WC predicts that O8Sr3V2 (R-3m, #166) has an electron band mass of 1.97 m_e.

PBEsol+D4 gives KLiNa2O2 (I4mm, #107) an electron band mass of 0.38 m_e.